At the r2SCAN+rVV10 level, an In₂S₃ monolayer (α-In₂Se₃ prototype) (uniform polarization reversal at fixed lattice, starting with the fourfold metal below and sixfold above, s is the path length over all atoms) (remark: not checked against measurements) shows a height of the middle anion above the metals' mean at s = 5.43 Å of -0.38 Å.